Calculated properties

When the (001) surface of Ag2Cu3Al in P2/m (13.1 Å film) is calculated with DFT-LDA, the N(E) within ~0.2 eV of EF is 0.286 states/eV per atom.

When the (110) Ni4Zn surface in #87 (11.7-Å-thick slab) is calculated with vdW-DF2, the N(E) within ~0.2 eV of EF is 1.331 states/eV per atom, the spin polarization near EF is -62.30 % and the largest single-site spin moment (m_max) is 0.536 Bohr magnetons.

When AlRu4Ta2Ti in #123 is calculated with r²SCAN, the N(E) within ~0.2 eV of EF is 0.507 states/eV per atom.

We ran r²SCAN on the (100) Mo2Pt5Rh2 surface in #12 (8.2-Å-thick slab) (remark: doubtful: the k-mesh, or the interpolation on it, may be too coarse) and found that its N(E) within ~0.2 eV of EF is 0.908 states/eV per atom.

We ran HSE12s on the (001) ordered Ta0.8Nb0.2C surface in #87 (8.9-Å-thick slab) (remark: doubtful) and found that its N(E) within ~0.2 eV of EF is 0.209 states/eV per atom.

We ran HSE on the (11-20) Pt2Sn3 surface in #167 (10.2-Å-thick slab) and found that its N(E) within ~0.2 eV of EF is 0.375 states/eV per atom.

When CoPS3 in C2/m is calculated with rev-vdW-DF2, the N(E) within ~0.2 eV of EF is 0.430 states/eV per atom.

We ran TASK on a (0001)-cut slab of GeIrZn2 (thickness t ≈ 8 Å (ordered-cell indices), Hg substitution at the outermost Zn sites) and found that its N(E) within ~0.2 eV of EF is 0.416 states/eV per atom.

We ran vdW-DF-cx on MnS4Ti2 in #12 and found that its N(E) within ~0.2 eV of EF is 0.452 states/eV per atom, its spin polarization near EF is -40.31 % and its largest single-site spin moment (m_max) is 3.825 Bohr magnetons.

When a (110)-cut slab of IrRhSnZn (thickness of about 9 Å, with substitution of the outermost Ir by Co) is calculated with r²SCAN, the N(E) within ~0.2 eV of EF is 0.384 states/eV per atom, the spin polarization near EF is -19.05 % and the largest single-site spin moment (m_max) is 1.681 Bohr magnetons.

We ran HSEsol+SOC on a (100)-cut slab of MoTaW (~13 Å thick) and found that its N(E) within ~0.2 eV of EF is 0.562 states/eV per atom.

We ran DFT-LDA on the (001) GeIrLa surface in #198 (12.9-Å-thick slab) and found that its N(E) within ~0.2 eV of EF is 0.559 states/eV per atom.